{"formula": "La dopant on the interfacial Co site of the CoSi2(001)/Si(001) contact, sevenfold interface structure", "case": "areal density 1.69 × 10¹⁴ cm⁻²", "xc": "HSE06", "remark": "another sort of site lies lower; the contact is strongly strained; an idealized interface; the same calculation in r2SCAN failed its lab check", "segregation energy (from the interior of CoSi2) [eV]": -5.52}
{"formula": "film of body-centered tetragonal In(101) on trigonal SnS2(0001)", "xc": "r²SCAN+rVV10 with HSE06 band edges", "remark": "this method failed a lab check: a barrier's change between two metals on one substrate", "electron barrier [eV]": 0.24, "hole barrier [eV]": 2.04}